amorphous SiO2 with 4.1 OH per nm², carrying the product of O-H* + Ru(C6H6)(chd) → O-Ru(C6H6)(chd·H)*, reaction Ru(C6H6)(chd·H)* + H2 → RuH(C6H6)(chd·H)* + H* (with that H on an atom that held the fragment, and then RuC12H16 leaves to the gas), surface cell area 1.45 nm², p = 10 Pa; transition-state theory on r2SCAN+rVV10 (remark: not checked against measurements; a lower path may exist; one patch of a glass that a learned potential made; the precursor's own reaction is doubtful; the reference surface relaxed to a lower form; the slab has a lower form; with estimated vibrations); Arrhenius activation energy of the surface reaction starting from the adsorbed state at 250 °C: 0.77 eV; log10 of the first-order pre-exponential factor for reaction of the adsorbed species in s⁻¹ at 250 °C: 12.0; log10 of the surface reaction rate constant relative to the adsorbed state, k in s⁻¹, T = 250 °C: 4.6; log10 of the reverse rate constant in s⁻¹ at 250 °C: 5.8; log10 of the probability of reaction per gas-surface collision at 250 °C: -8.9